Relaxed structures from a DFT study of these cases:
- C on O's site with added H near the interface of amorphous Al2O3 on amorphous InGa3Zn2O8
- C on O's site near the interface of amorphous Al2O3 on amorphous InGa3Zn2O8

They can include metastable forms and reference structures, such as a clean host or a free molecule. Learned potentials proposed many of the starting structures, and made any amorphous part.

A periodic cell (Al52CGa30HIn10O157Zn20, charge +1), relaxed in r2SCAN:
271
Lattice="11 0 0 0 11 0 0 0 25.3497" pbc="T T T"
Ga 8.37 3.893 0.226
O 7.87 9.37 0.233
O 0.29 9.901 0.29
In 2.531 3.899 0.417
Zn 7.54 0.316 0.709
Zn 3.618 0.672 0.679
O 5.628 7.188 0.755
Ga 9.59 9.089 0.928
Ga 5.553 5.228 0.96
Ga 3.443 7.331 1.009
O 5.801 3.187 1.211
O 3.694 5.46 1.166
O 8.947 5.455 1.155
In 10.978 6.185 1.238
O 1.519 7.716 1.203
O 8.989 2.812 1.612
O 2.998 2.291 1.67
Zn 10.935 2.878 1.676
O 3.3 10.105 1.736
O 0.373 0.997 1.756
Zn 1.454 9.685 1.897
O 8.978 10.55 2.147
O 6.264 0.345 2.192
O 0.774 4.472 2.332
O 9.862 7.791 2.327
Ga 6.03 2.091 2.625
Zn 8.297 6.406 2.747
O 6.007 5.495 2.809
O 3.928 7.817 2.79
Ga 10.293 0.389 3.131
O 7.258 7.988 3.143
Zn 8.682 3.674 3.26
Ga 5.618 7.272 3.331
Ga 2.808 2.012 3.446
Ga 3.861 9.868 3.454
In 7.284 10.007 3.474
O 0.366 9.829 3.58
O 4.634 2.541 3.869
Zn 4.751 4.574 3.894
O 0.943 6.725 3.904
O 7.266 2.455 3.954
Ga 10.697 8.074 3.962
O 2.872 0.352 4.136
Ga 1.252 4.82 4.08
O 9.997 1.839 4.28
O 8.73 5.239 4.287
Zn 2.792 7.142 4.334
O 5.417 9.789 4.423
O 1.739 2.945 4.577
O 3.096 5.209 4.688
O 2.948 8.92 5.049
O 8.612 10.683 4.97
Zn 1.583 10.339 5.079
Ga 8.3 1.529 5.215
O 5.15 7.224 5.17
Ga 5.466 2.456 5.566
O 5.885 4.264 5.627
O 10.061 8.036 5.66
Zn 10.724 2.884 5.822
O 0.515 4.69 5.836
Ga 4.618 8.862 5.979
O 6.651 1.194 6.174
In 7.806 4.993 6.167
Zn 4.799 5.857 6.416
O 8.763 2.877 6.5
In 2.438 3.876 6.523
Zn 10.746 6.328 6.588
In 9.095 9.582 6.711
O 0.565 10.348 6.664
O 4.025 2.424 6.75
O 4.529 10.452 7.025
O 7.066 9.169 7.227
O 0.96 2.411 7.412
O 1.338 7.068 7.448
Ga 6.31 10.828 7.407
O 9.163 5.765 7.453
Zn 1.688 0.596 7.596
O 6.311 5.983 7.665
Ga 0.848 8.769 7.695
O 3.634 5.087 7.759
O 4.217 8.039 7.795
O 8.782 0.268 8.136
Ga 4.441 1.923 8.467
In 7.997 2.26 8.456
O 10.134 8.899 8.465
O 6.111 1.165 8.747
Zn 2.862 6.708 8.684
Ga 3.863 9.764 8.697
In 6.176 7.814 8.766
O 2.024 9.549 8.832
O 3.13 0.755 8.911
Ga 5.437 4.83 8.958
Ga 0.348 2.701 9.152
O 7.123 4.012 9.203
Zn 8.777 5.191 9.226
O 9.646 3.259 9.498
O 4.489 3.293 9.689
O 5.471 9.677 9.676
O 1.559 3.943 9.776
Ga 9.519 10.966 9.833
O 0.136 0.943 9.884
O 7.835 7.329 9.916
Ga 9.57 7.929 9.906
O 4.865 6.293 9.977
Zn 1.788 0.008 10.274
O 10.174 6.259 10.276
Zn 6.281 0.223 10.599
O 8.167 1.061 10.65
O 2.163 6.893 10.648
Ga 3.009 3.316 10.769
O 9.796 9.498 11.008
In 0.767 5.376 11.209
O 2.84 9.78 11.279
O 2.382 1.728 11.491
In 9.173 2.704 11.566
Ga 4.302 6.374 11.737
Zn 7.767 6.42 11.653
Ga 2.107 8.271 11.915
O 5.149 0.901 12.031
O 3.352 4.671 12.01
O 0.094 3.454 12.109
O 8.504 4.664 12.073
H 5.897 4.197 12.32
O 6.006 6.85 12.417
Zn 3.449 0.135 12.466
Ga 0.938 1.637 12.725
O 8.439 7.871 12.909
Ga 9.814 9.083 12.862
O 10.064 1.266 13.02
O 3.446 7.509 12.97
O 0.561 8.287 13.02
O 0.606 5.651 13.325
Ga 5.56 1.971 13.385
C 5.864 3.962 13.388
O 1.738 0.07 13.477
Ga 6.691 8.244 13.516
O 7.138 3.011 13.58
Zn 3.668 3.908 13.742
O 6.589 10.042 13.712
Al 8.256 4.389 13.768
Al 0.299 4.044 13.928
O 1.567 2.782 14.024
Al 0.638 7.059 14.353
O 9.792 9.968 14.483
O 9.662 3.789 14.583
O 7.676 5.708 14.725
Ga 9.699 0.806 14.796
Al 3.718 7.494 14.798
Al 5.851 5.506 14.94
O 4.056 5.657 14.862
O 5.748 7.476 15.007
O 3.368 9.326 15.045
O 5.47 1.376 15.134
Al 1.998 10.492 15.109
Al 6.523 10.867 15.233
O 2.058 6.878 15.329
O 10.294 7.272 15.449
O 3.313 3.434 15.653
O 8.1 0.51 15.812
O 0.887 4.299 15.8
Al 1.625 2.515 15.864
Al 2.549 5.193 15.886
O 2.411 0.935 16.037
O 10.714 1.866 16.005
Al 8.666 6.602 15.977
Al 9.99 8.978 16.041
O 8.242 8.366 16.091
O 0.721 9.69 16.07
Al 4.85 2.741 16.226
O 5.918 4.174 16.28
Al 9.887 3.534 16.432
O 5.783 9.791 16.398
Al 6.533 8.147 16.698
Al 4.115 9.401 16.669
O 9.131 5.14 16.904
O 8.171 2.895 16.978
O 4.165 7.681 16.989
O 7.019 6.397 17.13
Al 7.382 4.503 17.289
Al 8.044 1.234 17.474
O 2.676 5.33 17.624
O 4.446 1.993 17.715
O 3.016 10.201 17.674
O 1.699 2.584 17.782
Al 1.264 9.633 17.785
Al 2.823 1.028 17.943
O 10.297 9.117 18.094
O 10.461 3.462 18.206
Al 3.006 7.004 18.154
O 1.527 7.964 18.237
O 6.629 0.591 18.293
O 9.467 0.8 18.443
Al 1.339 4.339 18.407
O 6.875 8.535 18.428
Al 0.05 1.793 18.511
O 1.028 0.223 18.578
O 0.249 5.72 18.611
Al 9.573 5.049 18.943
Al 7.381 6.867 18.914
O 7.619 4.776 19.047
O 9.129 6.878 19.039
Al 10.888 7.43 18.956
Al 5.267 1.558 19.249
Al 9.559 10.242 19.338
Al 6.477 10.054 19.366
O 3.527 0.934 19.689
O 4.834 9.356 19.687
O 3.592 6.8 19.784
O 6.094 2.917 20.143
O 2.023 4.239 20.1
O 6.092 6.448 20.07
O 0.591 1.909 20.235
O 8.065 10.029 20.204
Al 1.091 0.163 20.482
Al 6.284 4.708 20.509
O 5.872 0.468 20.622
O 2.197 9.743 20.59
O 9.883 4.716 20.673
O 0.292 7.511 20.68
Al 5.033 7.828 20.653
Al 3.874 10.456 20.694
Al 3.067 5.505 20.843
O 10.539 10.346 20.768
Al 1.414 3.025 21.265
O 4.497 4.611 21.398
Al 6.697 1.824 21.497
Al 0.144 5.837 21.537
Al 1.832 8.155 21.545
O 6.366 8.558 21.649
O 1.904 6.255 21.93
O 3.695 8.203 21.893
Al 7.716 9.564 21.89
O 8.373 2.346 21.984
O 7.299 4.886 22.031
Al 8.984 4.216 22.152
O 1.119 0.416 22.273
O 2.797 2.452 22.266
O 0.503 3.979 22.396
O 4.029 10.933 22.486
Al 10.731 10.184 22.594
Al 4.245 3.398 22.666
O 9.208 9.058 22.719
O 9.886 6.038 22.774
O 7.221 0.096 22.858
O 5.732 2.457 22.852
O 0.924 8.839 23.044
Al 2.593 0.825 23.052
Al 6.668 5.768 23.445
Al 8.553 1.357 23.474
O 5.093 6.392 23.457
Al 4.302 7.914 23.496
Al 5.488 10.803 23.534
Al 9.336 7.475 23.555
O 10.055 0.477 23.882
O 9.338 3.773 23.952
Al 0.102 3.976 24.076
O 7.671 7.108 24.057
O 5.467 9.146 24.165
O 4.125 3.492 24.428
O 2.174 0.549 24.705
O 2.97 8.017 24.65
Al 5.779 2.603 24.773
O 6.703 4.574 24.828
Al 1.143 8.392 24.789
O 5.198 0.866 24.911
O 7.603 1.917 24.875
O 0.985 5.175 25.002
O 10.353 7.707 24.996
O 0.583 2.603 25.083
Al 6.66 8.19 25.077
Al 0.465 0.755 25.234

A periodic cell (Al52CGa30HIn10O157Zn20, charge +3), relaxed in r2SCAN:
271
Lattice="11 0 0 0 11 0 0 0 25.3497" pbc="T T T"
O 7.871 9.39 0.206
Ga 8.325 3.943 0.291
O 0.298 9.923 0.3
In 2.535 3.897 0.429
O 5.566 7.18 0.6
Zn 7.528 0.326 0.661
Zn 3.634 0.664 0.701
Ga 9.589 9.114 0.93
Ga 5.54 5.241 0.957
Ga 3.454 7.342 1.013
O 8.951 5.509 1.114
O 5.844 3.217 1.195
O 3.685 5.463 1.167
O 1.534 7.74 1.209
In 0.002 6.211 1.266
O 8.991 2.854 1.632
O 3.028 2.29 1.672
Zn 10.932 2.897 1.705
O 3.306 10.09 1.737
O 0.389 1.023 1.777
Zn 1.456 9.684 1.923
O 8.979 10.573 2.132
O 6.259 0.366 2.161
O 0.795 4.482 2.325
O 9.854 7.809 2.317
Ga 6.022 2.107 2.617
Zn 8.291 6.418 2.742
O 6.003 5.531 2.791
O 3.952 7.809 2.79
O 7.234 8.017 3.042
Ga 10.29 0.4 3.136
Zn 8.68 3.666 3.314
Ga 5.627 7.291 3.388
In 7.279 10.027 3.444
Ga 2.808 2.018 3.451
Ga 3.871 9.875 3.459
O 0.355 9.839 3.592
O 4.63 2.564 3.86
Zn 4.742 4.6 3.882
O 0.913 6.73 3.869
O 7.246 2.452 3.962
Ga 10.67 8.085 3.962
O 2.872 0.353 4.134
Ga 1.249 4.828 4.082
O 9.976 1.854 4.275
O 8.7 5.263 4.293
Zn 2.756 7.153 4.303
O 5.429 9.788 4.425
O 1.74 2.955 4.579
O 3.09 5.236 4.691
O 2.96 8.913 5.032
O 8.581 10.687 4.973
Zn 1.592 10.328 5.084
Ga 8.284 1.529 5.22
O 5.205 7.231 5.209
Ga 5.451 2.482 5.563
O 5.865 4.288 5.62
O 9.991 8.023 5.637
Zn 10.689 2.905 5.829
O 0.491 4.7 5.825
Ga 4.615 8.851 5.987
O 6.637 1.23 6.207
In 7.778 5.02 6.185
Zn 4.772 5.86 6.426
O 8.743 2.889 6.494
In 2.408 3.881 6.528
Zn 10.697 6.332 6.575
O 4.003 2.426 6.747
In 9.046 9.563 6.709
O 0.58 10.337 6.675
O 4.491 10.441 7.022
O 7.023 9.172 7.259
O 0.903 2.431 7.428
O 1.316 7.076 7.365
Ga 6.267 10.828 7.376
Zn 1.66 0.639 7.549
O 9.139 5.76 7.498
O 6.285 5.99 7.69
Ga 0.829 8.761 7.706
O 3.604 5.09 7.771
O 4.19 8.029 7.805
O 8.804 0.261 8.13
In 7.949 2.218 8.418
O 10.097 8.838 8.436
Ga 4.412 1.886 8.455
Zn 2.795 6.715 8.648
Ga 3.822 9.752 8.694
O 6.072 1.113 8.768
In 6.12 7.804 8.812
O 3.079 0.726 8.877
Ga 5.389 4.819 8.948
O 1.999 9.463 8.899
Ga 0.255 2.673 9.17
O 7.051 3.955 9.153
Zn 8.696 5.088 9.228
O 9.548 3.187 9.555
O 4.436 3.268 9.665
O 1.465 3.955 9.746
O 5.378 9.652 9.751
Ga 9.51 10.942 9.834
O 0.119 0.925 9.921
Ga 9.474 7.904 9.87
O 4.853 6.253 10.027
O 7.72 7.47 10.05
Zn 1.762 10.971 10.238
O 9.922 6.205 10.39
O 1.942 6.908 10.493
Zn 6.361 0.078 10.586
O 8.121 0.942 10.679
Ga 2.946 3.401 10.704
O 9.81 9.462 10.976
In 0.637 5.376 11.12
O 2.852 9.81 11.298
O 2.386 1.768 11.462
In 8.991 2.625 11.667
Zn 7.812 6.401 11.736
Ga 4.444 6.272 11.819
Ga 2.11 8.234 11.757
H 5.807 2.978 11.958
O 3.398 4.65 12.027
O 5.061 1.15 12.093
O 10.975 3.43 12.07
O 8.167 4.548 12.168
Zn 3.387 0.148 12.501
C 5.047 2.364 12.464
O 6.048 6.93 12.493
Ga 0.904 1.64 12.615
O 3.434 7.475 12.845
Ga 9.862 9.082 12.81
O 0.604 8.292 12.935
O 10.125 1.167 12.952
O 8.474 7.884 13.027
O 0.62 5.632 13.214
O 6.633 10.261 13.316
O 1.733 0.108 13.513
O 7.542 2.418 13.504
Zn 3.537 3.299 13.495
Ga 6.725 8.402 13.474
Al 0.259 4.048 13.819
O 1.56 2.786 13.945
Al 8.055 4.122 13.857
Ga 6.989 0.808 14.214
Al 0.666 7.039 14.211
O 9.869 9.955 14.443
O 9.659 3.912 14.557
Al 3.678 7.488 14.621
Ga 9.893 0.795 14.747
O 7.507 5.541 14.804
O 4.253 5.78 14.942
O 3.354 9.26 15.039
O 5.878 7.791 15.09
Al 2.023 10.485 15.118
O 2.08 6.831 15.191
O 5.593 1.517 15.319
O 10.338 7.268 15.316
O 3.313 3.492 15.52
Al 5.878 5.952 15.6
O 8.233 0.591 15.675
Al 1.621 2.529 15.814
O 0.88 4.301 15.752
Al 2.62 5.213 15.793
Al 8.723 6.6 15.787
O 2.448 0.957 16.009
O 10.796 1.911 15.962
Al 10.072 8.962 15.956
O 8.363 8.366 16.131
O 0.742 9.7 16.091
Al 4.82 2.927 16.169
Al 10.031 3.694 16.35
O 5.88 4.256 16.486
O 5.636 9.888 16.591
Al 6.693 8.391 16.735
Al 4.026 9.202 16.696
Al 5.646 0.574 16.789
O 8.311 3.008 16.812
O 9.166 5.271 16.893
O 6.904 6.477 17.078
O 4.161 7.544 17.063
Al 8.271 1.362 17.311
Al 7.48 4.513 17.269
O 4.499 1.807 17.565
O 2.67 5.287 17.561
O 2.996 10.179 17.623
O 1.752 2.603 17.755
Al 1.239 9.621 17.826
Al 2.744 0.986 17.925
O 6.745 0.939 18.07
O 10.518 3.523 18.16
Al 2.968 6.928 18.189
O 10.353 9.147 18.166
O 1.54 7.955 18.251
O 9.543 0.846 18.392
Al 1.34 4.36 18.397
Al 0.095 1.846 18.486
O 6.94 8.562 18.488
O 1.063 0.26 18.563
O 0.277 5.768 18.62
Al 9.604 5.112 18.938
Al 7.369 6.841 18.916
O 7.646 4.809 19.009
Al 10.878 7.468 18.994
O 9.117 6.906 19.069
Al 5.281 1.601 19.312
Al 9.573 10.303 19.343
O 3.553 0.952 19.63
O 4.715 9.261 19.653
O 3.546 6.734 19.822
Al 6.446 9.726 19.78
O 2.002 4.238 20.102
O 6.065 6.422 20.061
O 0.588 1.938 20.213
O 6.131 2.888 20.189
O 8.116 10.152 20.24
Al 1.066 0.198 20.491
O 5.904 0.405 20.475
Al 6.261 4.682 20.54
O 2.144 9.763 20.559
Al 3.818 10.427 20.649
O 9.909 4.75 20.654
O 0.275 7.519 20.723
Al 4.927 7.737 20.657
O 10.534 10.393 20.791
Al 3.038 5.462 20.897
Al 1.401 3.026 21.277
O 4.49 4.565 21.375
O 6.431 8.695 21.352
Al 6.777 1.688 21.572
Al 0.146 5.844 21.563
Al 1.801 8.181 21.572
O 3.663 8.259 21.892
Al 7.785 9.65 21.942
O 8.428 2.385 21.969
O 7.319 4.899 22.016
O 1.894 6.257 21.972
Al 9.001 4.249 22.111
O 1.125 0.471 22.267
O 2.797 2.471 22.262
O 0.475 3.972 22.403
O 4.026 10.968 22.419
Al 10.74 10.253 22.629
O 7.104 0.13 22.741
Al 4.267 3.373 22.664
O 5.747 2.433 22.84
O 9.868 5.989 22.818
O 9.236 9.095 22.765
Al 2.605 0.846 23.051
O 0.931 8.893 23.057
O 5.127 6.457 23.194
Al 6.674 5.795 23.414
Al 4.28 7.921 23.493
Al 5.465 10.836 23.501
Al 8.837 1.795 23.608
Al 9.354 7.481 23.569
O 10.112 0.584 23.92
O 9.356 3.629 23.962
O 7.66 7.159 23.99
O 5.498 9.149 24.049
Al 0.131 3.999 24.098
O 4.147 3.509 24.421
O 2.968 8.015 24.645
O 2.201 0.553 24.702
Al 5.785 2.596 24.763
O 6.71 4.627 24.802
Al 1.147 8.418 24.803
O 5.193 0.864 24.903
O 7.601 1.953 24.876
O 0.989 5.209 25.005
O 10.369 7.723 24.995
Al 6.662 8.223 25.042
O 0.634 2.634 25.106
Al 0.511 0.777 25.274

A periodic cell (Al52CGa30HIn10O157Zn20, charge +1), relaxed in r2SCAN:
271
Lattice="11 0 0 0 11 0 0 0 25.3497" pbc="T T T"
O 7.886 9.376 0.203
Ga 8.331 3.928 0.289
O 0.311 9.914 0.3
In 2.542 3.89 0.432
O 5.581 7.186 0.618
Zn 7.573 0.32 0.656
Zn 3.644 0.633 0.706
Ga 9.603 9.099 0.93
Ga 5.551 5.245 0.956
Ga 3.465 7.347 1.036
O 3.697 5.464 1.143
O 8.962 5.494 1.103
O 5.856 3.202 1.181
O 1.538 7.732 1.21
In 0.006 6.205 1.253
O 8.993 2.831 1.622
O 3.025 2.265 1.656
Zn 10.937 2.876 1.706
O 3.325 10.048 1.731
O 0.384 1.002 1.788
Zn 1.464 9.687 1.936
O 6.282 0.345 2.131
O 9.001 10.563 2.119
O 0.797 4.476 2.286
O 9.863 7.795 2.311
Ga 6.041 2.084 2.595
Zn 8.29 6.373 2.747
O 6.017 5.523 2.787
O 3.962 7.787 2.819
O 7.255 7.984 3.051
Ga 10.293 0.377 3.171
Zn 8.714 3.597 3.341
Ga 2.826 1.991 3.443
Ga 5.642 7.279 3.433
In 7.294 10.004 3.419
Ga 3.875 9.817 3.471
O 0.377 9.826 3.608
O 4.648 2.536 3.817
Zn 4.766 4.576 3.886
O 0.936 6.738 3.868
O 7.254 2.406 3.956
Ga 1.261 4.814 4.04
Ga 10.685 8.074 3.956
O 2.875 0.313 4.104
O 9.957 1.857 4.282
O 8.696 5.215 4.287
Zn 2.781 7.136 4.383
O 5.459 9.722 4.388
O 1.723 2.93 4.525
O 3.085 5.21 4.575
O 8.636 10.65 4.922
O 3.017 8.901 5.088
Zn 1.636 10.311 5.134
Ga 8.271 1.477 5.247
O 5.235 7.184 5.252
Ga 5.481 2.422 5.52
O 5.883 4.244 5.611
O 9.945 7.967 5.605
O 0.452 4.684 5.748
Zn 10.665 2.894 5.865
Ga 4.73 8.849 6.032
O 6.626 1.129 6.15
In 7.786 4.984 6.192
O 8.723 2.845 6.522
In 2.375 3.84 6.482
Zn 4.775 5.796 6.479
Zn 10.706 6.3 6.547
O 3.976 2.397 6.605
O 0.496 10.344 6.636
In 8.991 9.476 6.662
O 4.594 10.455 7.029
O 6.972 9.063 7.173
O 0.918 2.448 7.417
O 1.209 7.145 7.406
O 9.16 5.72 7.484
Ga 6.385 10.811 7.505
O 3.362 5.231 7.579
Zn 1.534 0.601 7.681
O 6.301 5.903 7.718
Ga 0.763 8.826 7.731
O 4.231 8.049 7.86
O 8.546 0.162 8.065
Ga 4.398 1.941 8.322
In 8.026 2.244 8.502
O 10.036 8.961 8.528
Zn 2.768 6.769 8.599
O 6.077 1.248 8.74
Ga 3.864 9.807 8.678
In 6.164 7.771 8.847
O 2.01 9.553 8.82
O 3.134 0.758 8.865
Ga 5.637 4.807 9.113
Ga 0.413 2.66 9.239
Zn 8.924 5.119 9.288
O 4.418 3.439 9.35
O 7.266 3.988 9.369
O 9.693 3.176 9.548
O 0.112 0.779 9.579
O 5.523 9.741 9.634
Ga 9.487 10.828 9.71
O 1.697 3.796 9.865
O 7.842 7.28 10.003
Ga 9.582 7.854 9.965
O 4.983 6.254 10.067
O 10.253 6.202 10.332
Zn 1.78 10.983 10.261
O 2.16 7.003 10.528
Zn 6.282 0.27 10.553
O 8.168 0.984 10.583
Ga 3.28 3.204 10.864
O 9.749 9.454 11.028
In 0.991 5.328 11.155
O 2.968 9.822 11.249
O 2.17 1.592 11.404
In 9.038 2.651 11.633
Ga 4.319 6.354 11.806
Zn 7.708 6.369 11.767
Ga 2.15 8.328 11.825
H 5.595 3.21 11.971
O 3.202 4.823 12.01
O 10.964 3.451 12.08
O 5.133 1.165 12.179
C 4.694 2.622 12.181
O 8.13 4.532 12.181
Zn 3.383 0.235 12.462
O 5.978 6.979 12.464
Ga 0.875 1.589 12.72
O 0.594 8.351 12.942
Ga 9.809 9.1 12.874
O 10.078 1.158 12.963
O 3.417 7.556 12.961
O 8.436 7.859 13.063
O 0.659 5.662 13.238
O 6.631 10.229 13.406
O 1.752 0.069 13.53
Ga 6.67 8.393 13.487
Ga 6.373 1.018 13.607
O 7.655 2.336 13.582
Zn 3.55 3.444 13.575
Al 0.224 4.078 13.783
Al 8.025 4.091 13.861
O 1.501 2.809 13.979
Al 0.72 7.086 14.206
O 9.746 10 14.497
O 9.639 4.01 14.559
Ga 9.604 0.863 14.746
O 7.485 5.542 14.781
Al 3.707 7.54 14.755
O 4.202 5.772 14.971
O 5.829 7.731 15.088
O 3.389 9.342 15.091
Al 2.015 10.507 15.149
O 5.538 1.437 15.269
O 2.074 6.874 15.264
O 10.357 7.322 15.266
O 3.265 3.495 15.571
Al 5.846 5.873 15.57
Al 8.784 6.576 15.65
Al 1.554 2.546 15.827
O 0.843 4.323 15.822
Al 2.596 5.219 15.817
O 10.67 1.942 15.933
O 8.181 0.513 16.001
O 2.374 0.987 16.043
Al 10.026 8.987 15.988
O 8.332 8.261 16.145
O 0.722 9.697 16.092
Al 4.778 2.821 16.197
Al 6.432 0.384 16.364
Al 10.019 3.733 16.351
O 5.889 4.171 16.38
O 5.759 9.839 16.598
Al 4.09 9.352 16.731
O 8.312 3.068 16.811
Al 6.654 8.263 16.752
O 9.136 5.329 16.877
O 4.116 7.655 17.034
O 6.75 6.399 17.13
Al 7.435 4.555 17.241
Al 8.323 1.508 17.508
O 2.658 5.34 17.581
O 4.368 2.016 17.678
O 2.983 10.232 17.66
O 1.673 2.626 17.781
Al 1.238 9.664 17.814
Al 2.785 1.058 17.928
O 6.688 1.058 17.988
O 10.3 9.174 18.15
O 10.466 3.55 18.191
Al 2.946 6.997 18.165
O 1.504 8.001 18.283
Al 1.324 4.396 18.377
O 6.917 8.505 18.505
O 1.028 0.271 18.597
O 9.543 0.939 18.578
Al 0.109 1.891 18.558
O 0.253 5.794 18.62
Al 9.587 5.119 18.938
Al 7.345 6.801 18.937
O 7.632 4.802 19.004
Al 10.848 7.489 19.002
O 9.093 6.903 19.111
Al 5.28 1.601 19.185
Al 9.59 10.322 19.368
O 3.514 0.957 19.672
O 4.704 9.249 19.65
O 3.537 6.754 19.797
Al 6.438 9.707 19.761
O 1.989 4.254 20.092
O 6.049 6.399 20.099
O 6.126 2.87 20.178
O 8.115 10.126 20.226
O 0.597 1.941 20.273
O 5.902 0.399 20.403
Al 1.091 0.194 20.5
Al 6.247 4.655 20.537
Al 4.916 7.734 20.646
O 2.16 9.749 20.588
Al 3.827 10.452 20.623
O 9.901 4.746 20.659
O 0.259 7.524 20.734
O 10.55 10.38 20.813
Al 3.035 5.475 20.867
Al 1.429 3.046 21.284
O 4.475 4.566 21.373
O 6.421 8.691 21.351
Al 6.747 1.681 21.524
Al 0.14 5.841 21.557
Al 1.806 8.173 21.569
O 3.671 8.209 21.906
Al 7.783 9.638 21.926
O 8.415 2.371 21.951
O 7.312 4.881 22.018
O 1.89 6.253 21.954
Al 8.992 4.23 22.102
O 1.138 0.444 22.289
O 2.799 2.468 22.283
O 0.487 3.98 22.404
O 4.039 10.955 22.413
Al 10.751 10.239 22.634
O 7.096 0.121 22.713
Al 4.269 3.374 22.662
O 5.747 2.427 22.829
O 9.867 5.982 22.822
O 9.231 9.089 22.765
Al 2.619 0.833 23.055
O 0.933 8.872 23.066
O 5.125 6.42 23.256
Al 6.684 5.78 23.418
Al 4.289 7.896 23.505
Al 5.471 10.819 23.491
Al 8.828 1.776 23.584
Al 9.359 7.476 23.566
O 10.107 0.571 23.921
O 9.358 3.609 23.948
O 7.666 7.151 23.988
O 5.508 9.135 24.047
Al 0.132 3.986 24.093
O 4.156 3.502 24.42
O 2.209 0.541 24.707
O 2.982 8.017 24.659
Al 5.784 2.578 24.754
O 6.728 4.622 24.808
Al 1.162 8.411 24.809
O 5.187 0.851 24.887
O 7.601 1.934 24.861
O 0.996 5.198 24.992
O 10.376 7.717 24.993
Al 6.671 8.214 25.043
O 0.631 2.619 25.104
Al 0.516 0.765 25.277
